Calculated properties

[hybrid DFT (HSE06)] SnLaP2 (space group P4/mmm, no. 123) (remark: doubtful: it includes the strain energy of another functional's geometry): energy of mixing from SnP and LaP in the Fm-3m structure = 164.6 meV/atom
[DFT (r2SCAN)] Sn3LaP4 (space group Pm-3m, no. 221) (remark: doubtful: the cell and its end members may not have kept one structure): energy of mixing from SnP and LaP in the Fm-3m structure = 116.6 meV/atom